rev-vdW-DF2 predicts that CF2C(O)O(ads) on Ru(0001) has a smallest bond length between O of the adsorbate and Ru of the surface of 2.08 Å, a smallest bond length between C of the adsorbate and Ru of the surface of 2.11 Å, a d_max(O-C) within the adsorbate of 1.30 Å, a r(C–C) within the adsorbate of 1.51 Å and an intramolecular C–F bond length of the adsorbed species of 1.37 Å.